Calculated properties

TbTlTe2 (#166), holes by r²SCAN with spin–orbit coupling (remark: The undoped crystal's own electrons and holes change the coefficient by 10 μV/K or more up to 10¹⁸ per cm³ at 900 K, and the second set's often at heavier doping and lower temperature too. Those values hang on the gap, and on giving electrons and holes the same relaxation time. r2SCAN usually makes a gap too narrow. In the DFT code and without spin-orbit coupling, HSE06 gives these bands a gap of 0.94 eV) → thermopower at 600 K for a doping level of 1e+18 cm⁻³ 374 μV K⁻¹, thermopower at 600 K for a doping level of 1e+19 cm⁻³ 193 μV K⁻¹, thermopower at 600 K for a doping level of 1e+20 cm⁻³ 67 μV K⁻¹